Task: estimate the PET-OMat-S (machine-learned potential) result for CuInSn (#166).
Answer: incompressibility 56 GPa

Q: What does MACE-MPA-0 (machine-learned potential) give for TaTi2Si2C5 (P3m1)?
A: The incompressibility is 160 GPa.